AuPt (space group P$\bar{6}$m2) | N12 | density of states within about 0.2 eV of the Fermi level: 1.263 states/eV per atom | mean Fermi velocity: 3.028 10⁵ m/s
HfRhCuZn (space group I$\bar{4}$m2) | mBEEF | density of states within about 0.2 eV of the Fermi level: 0.350 states/eV per atom | mean Fermi velocity: 3.087 10⁵ m/s
BaPtH2 (space group R-3m) | PBEsol (remark: doubtful: it relaxed to a cell whose proportions differ from the given one's by over 8%) | elastic constant C13: 28.88 GPa | elastic constant C33: 26.59 GPa | elastic constant C44: 9.34 GPa | Poisson's ratio (Hill average): 0.346 | longitudinal speed of sound in a polycrystal: 2.511 km/s | transverse speed of sound in a polycrystal: 1.219 km/s
MgZnSSe (space group P$\bar{4}$m2), +3% (001) biaxial strain, out-of-plane dimension fixed | PBEsol | static dielectric constant: 9
Ca$_4$Au$_4$BiSb$_3$ (space group P$\bar{4}$3m) | r2SCAN | formation energy: -0.9 eV/atom
Y3PdAg2 (space group P4/mmm), at 1 GPa | PBEsol | lowest optical phonon at the zone centre (negative if imaginary): 61.11 cm⁻¹
C$_7$Si$_9$ (space group R3m) | PBEsol | computed band gap: 0.0 eV
AgBTe$_2$ (space group C2/m) | PBEsol | density of states within about 0.2 eV of the Fermi level: 0.282 states/eV per atom | shear modulus (Hill average): 19.06 GPa | Young's modulus (Hill average): 49.53 GPa | Poisson's ratio (Hill average): 0.300 | longitudinal speed of sound in a polycrystal: 3.184 km/s | transverse speed of sound in a polycrystal: 1.703 km/s